Computed values

SrZn2(AsO4)2 in P21/c, As vacancy, site 4e at 0.45 0.7 0.06, in the growth that favours it most
functional: r2SCAN with HSE06 band edges
formation energy with Fermi level at valence band top (charge +3): 1.62 eV

amorphous Ge0.08Si0.05Sb0.16Se0.71
functional: HSE
remark: a learned potential made the glass
calculated gap without tail states: 2.300 eV